Calculated properties

Crystal & System & Method & Remark & Cation layer 1–2 spacing (surface layer = 1, avg. of both sides) [Å] & Cation layer 2–3 spacing (surface layer = 1, avg. of both sides) [Å] & Cation layer 3–4 spacing (surface layer = 1, avg. of both sides) [Å] \\
\hline
c-CeO₂(100) (fluorite, Fm-3m, free-standing slab, 6 cation layers) & ε_∥ = -2% (biaxial), no surface passivation & r²SCAN+rVV10 & not checked against measurements & 2.779 & 2.754 & 2.750 \\